Computed values

| Crystal | Space group | Method | Refractive index | Birefringence | measured |
|---|---|---|---|---|---|
| beta-As2Mg3 | - | r²SCAN, of the electrons alone, at long wavelengths | 2.981 | 0.153 | - |
| trigonal CaO8Re2 | P-3m1, No. 164 | r²SCAN, of the electrons alone, at long wavelengths | 1.587 | 0.034 | - |
| rhombohedral LiS2Sb | R-3, No. 148 | r²SCAN, of the electrons alone, at long wavelengths | 2.689 | 0.373 | - |
| orthorhombic BaCeO3 | Pnma, No. 62 | r²SCAN, of the electrons alone, at long wavelengths | 2.220 | 0.019 | - |
| rhombohedral BrKO3 | R3m, No. 160 | r²SCAN, of the electrons alone, at long wavelengths | 1.660 | 0.132 | refractive index 1.68 (rhombohedral, single crystal, at 589 nm, in the basal plane) |
| tetragonal Ba3Cu2O5S2Sc2 | I4/mmm, No. 139 | r²SCAN, of the electrons alone, at long wavelengths | 2.316 | 0.111 | - |
| trigonal Ca2F6Hg | P-3m1, No. 164 | r²SCAN, of the electrons alone, at long wavelengths | 1.594 | 0.018 | - |
| rhombohedral B2CaO6Zr | R-3, No. 148 | r²SCAN, of the electrons alone, at long wavelengths | 1.813 | 0.134 | - |
| NaAlSiO4 | I-4 | PBEsol, of the electrons alone, at long wavelengths | 1.564 | 0.013 | NaAlSiO4 (nepheline, P63): refractive index 1.537 (at 589 nm), size of the birefringence 0.005 (single crystal, at 589 nm) |
| Na4P2O7 | P212121 | r²SCAN, of the electrons alone, at long wavelengths | 1.491 | 0.023 | refractive index 1.496 (single crystal, at 589 nm, greatest principal value) |
| tetragonal K3O4V | I-42m, No. 121 | r²SCAN, of the electrons alone, at long wavelengths | 1.618 | 0.010 | - |
| orthorhombic KNbO6W | Ima2, No. 46 | HSE06, of the electrons alone, at long wavelengths | 1.976 | 0.153 | - |
| KCa4(BO3)3 | Amm2 | r²SCAN, of the electrons alone, at long wavelengths | 1.729 | 0.079 | - |
| NaHgPO4 | Cmcm | r²SCAN, of the electrons alone, at long wavelengths | 1.832 | 0.286 | - |
| orthorhombic Nb2O6Pd | Immm, No. 71 | r²SCAN, of the electrons alone, at long wavelengths | 2.736 | 0.446 | - |
| rhombohedral CsO2Sc | R3m, No. 160 | r²SCAN, of the electrons alone, at long wavelengths | 2.054 | 0.074 | - |
| orthorhombic DyLiO4Si | Pnma, No. 62 | r²SCAN, of the electrons alone | 1.737 | 0.042 | - |
| cubic OsSTe | P213, No. 198 | r²SCAN, of the electrons alone, at long wavelengths | 3.910 | 0.000 | - |
| trigonal GeIKO6 | P312, No. 149 | r²SCAN, of the electrons alone, at long wavelengths | 1.702 | 0.251 | - |
| trigonal Ge2S3Sn | P3m1, No. 156 | r²SCAN, of the electrons alone, at long wavelengths | 2.600 | 0.622 | - |
| trigonal CuLaMgP2 | P3m1, No. 156 | r²SCAN, of the electrons alone, at long wavelengths | 3.469 | 0.038 | - |
| orthorhombic ErO3Sc | Pnma, No. 62 | r²SCAN, of the electrons alone, at long wavelengths | 2.080 | 0.056 | - |
| Sr2Nb2O7 | P21 | r²SCAN, of the electrons alone, at long wavelengths | 2.092 | 0.133 | Sr2Nb2O7 (Cmc21): refractive index 2.16 (at 589 nm, middle principal value) |
| AgReO4 | I41/a | r²SCAN, of the electrons alone | 2.069 | 0.003 | - |